Computed values

With derived from HSE06, and from the study of a defect (r²SCAN, against HSE06's band edges), we obtain for Fe on Lu's site in Lu2S3 (Ia-3) a Fe acceptor level depth from the VBM or CBM, whichever is closer of 1.59 eV.